According to SG4, BeCd3S3Se in P3m1 (at 1 GPa) (remark: without LO-TO splitting) has a highest-frequency Γ mode without LO–TO splitting of 538 cm^-1.

According to DFT-HSE06, Zr3HfN4 in Pmmm has a density of states within about 0.2 eV of the Fermi energy of 0.275 states/eV per atom.

At the HSEsol level, SnInNiPd in F-43m shows a calculated E_gap of 0.00 eV.

At the MS2 level, PtSi4C4Sn in P3m1 (biaxially strained by +1.5% in the (11-20) plane, cell otherwise fixed) shows a density of states within about 0.2 eV of the Fermi energy of 0.152 states/eV per atom.

At the TASK level, Bi2RbNaS4 in C2 shows an average electron effective mass of 0.51 m_0.

According to HISS, NiCuBi2 in P-3m1 has a c13 of 59.57 GPa, a c33 of 124.0 GPa, a c44 of 39.41 GPa, a ν_H of 0.321, a polycrystalline longitudinal elastic wave velocity v_l of 3.451 km/s and a transverse acoustic velocity v_T in polycrystalline form of 1.771 km/s.

According to DFT (LDA), Mg2Ca2Si3Ge3 in Pm (remark: doubtful: it includes the strain energy of another functional's geometry) has a CaMgSi3–CaMgGe3 mixing energy (Pmn21 endmembers as reference) of -34.30 meV atom⁻¹.

According to HISS, GePb3C3Sn in Amm2 has a cell volume per atom of 20.1 Å^3/atom.